With DFT-HSE06, we obtain for an interstitial C atom close to the interface between Al<sub>2</sub>O<sub>3</sub> and 4H-SiC(0001) (0.6 Å into the amorphous Al<sub>2</sub>O<sub>3</sub> from interface 2, the C face, (000-1), of 4H-SiC against Al<sub>2</sub>O<sub>3</sub>, bonded to 1 C + 1 O at charge +2, bonded to 1 Al + 1 C + 1 O at charge -4) (remark: one site in one model; a metastable level; this method missed its lab check) a Franck–Condon level for +2 → +1 above the valence band top of 4H-SiC of 2.69 eV, an energy gained by relaxing the defect in charge state +1 from the geometry of charge state +2 of 1.90 eV and a mass-weighted distortion ΔQ (+2/+1) of 2.2 amu^½ Å.